First-principles data

Al2CS (P-4m2) by TASK => electron effective mass 0.27 m0
Mg2Pb4S3Se3 (C2/m) by WC (remark: doubtful) => electron effective mass 0.21 m0
BeCdSSe (Pmn2_1) by LDA => electron effective mass 0.20 m0
Al4CS2O2 (Cmc2_1) by r²SCAN+rVV10 => electron effective mass 0.35 m0
HfK2Cl2Br4 (C2/m) by PBEsol (remark: doubtful) => electron effective mass 1.46 m0
Sc2SiO5 (I4_1/amd) by mBJ => electron effective mass 0.96 m0
SnNa2Cl5F (Cm) by SG4 => electron effective mass 0.61 m0
Sn4GeSi3 (Cm) by SG4 (remark: doubtful: the gap is so narrow that the bands may be inverted) => electron effective mass 0.03 m0
BeCdZn2S4 (R3m) by TPSS => electron effective mass 0.21 m0
HgAgCsSe2 (I-4m2) by PBEsol (remark: doubtful: the gap is so narrow that the bands may be inverted) => electron effective mass 0.07 m0
CaBaF4 (Cmcm) by PBEsol => electron effective mass 0.63 m0
Ag4Cl3Br (I-42m) by r²SCAN+D3(BJ)-ATM => electron effective mass 0.30 m0